Calculated properties

| compound | space group | case | functional | remark | result |
|---|---|---|---|---|---|
| amorphous In-Ga-O with In:Ga = 3:1 | - | O atom (bonded to 3 In and 1 Ga; 2.97 Å from the defect) at an O vacancy (charge +2; the missing O was bonded to 2 In and 1 Ga; nearest metals In at 2.3 Å, Ga at 2.3 Å, In at 2.4 Å, Ga at 3.2 Å and In at 3.4 Å) | r²SCAN | such values missed their lab check; a learned potential made the glass; includes a lasting rearrangement of the glass | quadrupole coupling C_Q of ¹⁷O -2.86 MHz; field-gradient asymmetry η 0.68 |
| zinc-blende ZnSe | F-43m | interstitial Pt | DD-RSH-CAM | - | distance from the Pt atom to its nearest neighbour, Se (charge +2) 2.56 Å; distance from the Pt atom to its nearest neighbour, Zn (charge 0) 2.35 Å |
| a-InGaZnO (In:Ga:Zn = 1:2:1) | - | O atom (neighbours Ga at 1.83 Å (which has 4 O), Zn at 1.97 Å (5 O), In at 2.05 Å (5 O); 3.6 Å from the defect) at an O vacancy (charge 0; the missing O was bonded to 2 Ga and 2 Zn; nearest metals Ga at 1.3 Å, Zn at 1.8 Å, Zn at 2.0 Å, Ga at 2.4 Å and Ga at 3.2 Å) | r²SCAN | not checked against measurements; a learned potential made the glass; includes a lasting rearrangement of the glass; with the core hole its sign may differ | initial-state O 1s binding-energy shift (relative to its element's mean in the defect-free film) 0.21 eV; initial-state O 1s binding-energy shift (relative to the same atom without the defect) 0.23 eV |
| amorphous form of Ga2O3 | - | O atom (bonded to 3 Ga; 3.48 Å from the defect) at interstitial H (charge +1; as a hydroxyl; nearest metals Ga at 2.5 Å, Ga at 2.5 Å, Ga at 2.8 Å, Ga at 2.9 Å and Ga at 3.2 Å) | HSE06 on r²SCAN geometries | such values missed their lab check; a learned potential made the glass; includes a lasting rearrangement of the glass | quadrupole coupling C_Q of ¹⁷O 6.31 MHz |
| clean TiN(100) | - | surface Ti atom (bonded to 5 N, and to Cl of the adsorbate; 0.1 Å below the adsorbate-free surface's top heavy atom; one of 2 alike) beside intact adsorbed HfCp2Cl2, at a coverage of 0.86/nm² | r²SCAN on r²SCAN+rVV10 geometries | - | Bader charge of Ti (ground state) 1.85 e; Bader charge of Ti (with the core hole, counting its charge) 1.47 e |
| a-InGaZnO (In:Ga:Zn = 4:1:1) | - | Ga atom (bonded to 5 O; 3.59 Å from the defect) at an O vacancy with one H 3.6 Å away (charge -1; as H on metal; the missing O was bonded to 2 In, 1 Ga and 1 Zn; the metals nearest to the vacant site are Zn at 1.8 Å, In at 1.8 Å, Zn at 2.5 Å, In at 2.7 Å and In at 3.5 Å) | r²SCAN | such values missed their lab check; a learned potential made the glass; it may ionize in a larger cell; metals trap two of the electrons, and in HSE06 such forms are almost never as stable as charge +1 | quadrupole coupling C_Q of ⁷¹Ga 15.6 MHz; field-gradient asymmetry η 0.48 |
| pristine Cu(111) | - | I atom (in BI; bonded to B) of reacted BI3 (split into BI (on Cu) and 2 × I (on Cu)), at a coverage of 1.14/nm² | r²SCAN ΔSCF on r²SCAN+rVV10 geometries | its lab check passed, but had no case like this; other products may be lower | core-level I 3d5/2 binding energy (from the Fermi level, calibrated to one measured line) 619.58 eV |
| wurtzite GaN | - | nearest-neighbor Ca_Ga–Be_Ga pair, charge -1, spin 1/2, about C1 symmetry, nucleus: N with 1 Be at 1.80 Å, 2 Ga at 1.96 to 1.98 Å and 1 Ca at 2.25 Å, with the most spin | PBEsol on HSE06 geometries | - | isotropic ¹⁴N hyperfine coupling a 20.8 MHz; axial ¹⁴N hyperfine coupling b (A∥ = a + 2b) 27.0 MHz; quadrupole coupling eQVzz/h of ¹⁴N 2.36 MHz; net spin on the atom (in its Voronoi cell) 0.580 electrons |